First-principles data

compound; case; functional; remark; E(triplet) − E(quintet) [eV]
gaseous VCpF⁻; quintet, anion of: (cyclopentadienyl)fluorovanadium; B2GP-PLYP-D3(BJ)//ωB97X-D3(BJ); "the triplet is spin-contaminated, so the true gap may differ much; a ground state's spin is unsure; the ion is at best metastable"; 0.03